terbium copper tin selenide Tb3CuSnSe7 (P63, hexagonal)
functional: r2SCAN, of the electrons alone, at long wavelengths
refr. index: 2.908
double refraction: 0.006

potassium scandium fluoride KSc2F7 (Cmmm, orthorhombic)
functional: r2SCAN, of the electrons alone, at long wavelengths
refr. index: 1.514
double refraction: 0.032

BeB2Se4 (I-4)
functional: r2SCAN, of the electrons alone
refr. index: 2.654
double refraction: 0.050

BaSiN2 (Cmce)
functional: LDA, of the electrons alone, at long wavelengths
refr. index: 2.323
double refraction: 0.063

cesium lithium hafnium telluride CsLiHfTe3 (Cmcm, orthorhombic)
functional: r2SCAN, of the electrons alone
refr. index: 2.873
double refraction: 1.020

cesium lead fluoride Cs3Pb2F7 (Pc, monoclinic)
functional: r2SCAN, of the electrons alone, at long wavelengths
refr. index: 1.615
double refraction: 0.021

TaO(AsO4) (Pnma, orthorhombic)
functional: r2SCAN, of the electrons alone, at long wavelengths
refr. index: 1.943
double refraction: 0.223

antiperovskite Mg3AsN (Pm-3m, cubic)
functional: HSE06, of the electrons alone, at long wavelengths
refr. index: 2.934
double refraction: 0.000

cesium protactinium oxide CsPaO3 (Pm-3m, cubic)
functional: r2SCAN, of the electrons alone, at long wavelengths
refr. index: 2.143
double refraction: 0.000

o-MgB12C2
functional: r2SCAN, of the electrons alone, at long wavelengths
refr. index: 2.720
double refraction: 0.120

Rb3Hg4Ge3F19 (C2/m, monoclinic)
functional: HSE06, of the electrons alone, at long wavelengths
refr. index: 1.458
double refraction: 0.184

Sc2(CN2)3 (R-3c)
functional: r2SCAN, of the electrons alone, at long wavelengths
refr. index: 2.079
double refraction: 0.712

rubidium hafnium fluoride RbHfF5 (P212121, orthorhombic)
functional: r2SCAN, of the electrons alone, at long wavelengths
refr. index: 1.447
double refraction: 0.004

magnesium tungsten rhenium oxide Mg2WRe2O12 (P21/c, monoclinic)
functional: r2SCAN, of the electrons alone, at long wavelengths
refr. index: 1.615
double refraction: 0.013

ordered Cs0.2Li0.8Cl (Pmc21, orthorhombic)
functional: r2SCAN, of the electrons alone, at long wavelengths
refr. index: 1.576
double refraction: 0.007

rubidium scandium selenide RbScSe2 (R-3m, rhombohedral)
functional: r2SCAN, of the electrons alone
refr. index: 2.404
double refraction: 0.387

potassium bicarbonate (P1, triclinic)
functional: r2SCAN, of the electrons alone, at long wavelengths
refr. index: 1.465
double refraction: 0.184

Na2UTe2O10 (C2/m)
functional: r2SCAN, of the electrons alone, at long wavelengths
refr. index: 1.883
double refraction: 0.264

Sr2LuSbO6 (R-3, rhombohedral)
functional: r2SCAN, of the electrons alone, at long wavelengths
refr. index: 1.940
double refraction: 0.024

cesium tungsten molybdenum oxide Cs6W2MoO12 (C2/c, monoclinic)
functional: r2SCAN, of the electrons alone, at long wavelengths
refr. index: 1.672
double refraction: 0.040

rubidium barium tungsten oxide Rb4Ba5W7O28 (P2, monoclinic)
functional: r2SCAN, of the electrons alone, at long wavelengths
refr. index: 1.706
double refraction: 0.012

NaHf2N3 (Immm)
functional: r2SCAN, of the electrons alone, at long wavelengths
refr. index: 2.852
double refraction: 0.353

BiAsTe2S (P3m1, trigonal)
functional: r2SCAN, of the electrons alone, at long wavelengths
refr. index: 4.723
double refraction: 1.803

strontium zinc arsenide SrZn2As2 (P-3m1, trigonal)
functional: r2SCAN, of the electrons alone, at long wavelengths
refr. index: 3.283
double refraction: 0.185

strontium lead fluoride SrPb2F6 (I4/mmm, tetragonal)
functional: r2SCAN, of the electrons alone, at long wavelengths
refr. index: 1.681
double refraction: 0.024

potassium magnesium aluminum fluoride KMgAlF6 (Imma, orthorhombic)
functional: r2SCAN, of the electrons alone, at long wavelengths
refr. index: 1.358
double refraction: 0.005

NaAlSiO4 (Cc)
functional: HSE06, of the electrons alone, at long wavelengths
refr. index: 1.505
double refraction: 0.015
observed: NaAlSiO4 (carnegieite): size of the birefringence = 0.004 (single crystal, at 589 nm); NaAlSiO4 (nepheline, P63): refractive index = 1.53 (at 589 nm, single value for anisotropic crystal)

aluminium vanadate (Fd-3m, cubic)
functional: r2SCAN, of the electrons alone, at long wavelengths
refr. index: 2.005
double refraction: 0.000

ordered Sr1.75Ca0.25SiS4 (P1, triclinic)
functional: r2SCAN, of the electrons alone, at long wavelengths
refr. index: 2.089
double refraction: 0.009

NaTbSi2O6 (P-1)
functional: r2SCAN, of the electrons alone, at long wavelengths
refr. index: 1.609
double refraction: 0.024

Al2VO4(PO4) (Amm2)
functional: r2SCAN, of the electrons alone, at long wavelengths
refr. index: 1.832
double refraction: 0.064

calcium cyanamide (R-3m, rhombohedral)
functional: r2SCAN, of the electrons alone, at long wavelengths
refr. index: 1.790
double refraction: 0.463